Calculated properties

1. Ba2Pd2Cu15 (R-3m): r2SCAN meta-GGA CIE L* 79, CIELAB a* 3, CIELAB b* 2, chroma C* 4
2. Fe3Rh4Pt (Pmma): r2SCAN meta-GGA net magnetic moment μ 0.0 μB/atom
3. La2Ag5Zn12 (R-3m): r2SCAN meta-GGA average La Bader charge 1.45 e, average Ag Bader charge -0.37 e, average Zn Bader charge -0.09 e
4. ZnSc6S4 (Cmcm): r2SCAN meta-GGA closest Sc–S contact distance 2.52 angstrom, closest Zn–Sc contact distance 2.79 angstrom
5. MoFePt6 (P4/mmm): r2SCAN meta-GGA C11 352 GPa, C12 216 GPa, C13 211 GPa, C33 356 GPa, C44 130 GPa, C66 122 GPa
6. CsLiAgCl3 (Cmcm): r²SCAN+rVV10 me* (DOS) 0.43 mₑ, Nc at 300 K 7.2e+18 per cm³, energy separation to the next conduction band 1.06 eV, hole effective mass 1.4 mₑ, hole DOS mass mdh 4.8 mₑ, Nv at 300 K 2.7e+20 per cm³
7. Y4AsTe3 (I4/mmm): r²SCAN+rVV10 C11 180 GPa, C12 18.0 GPa, C13 20.6 GPa, C33 151 GPa, C44 19.8 GPa, C66 20.4 GPa
8. CaTa6C3S6 (C2/m): r2SCAN meta-GGA g(EF) 0.23 per eV per atom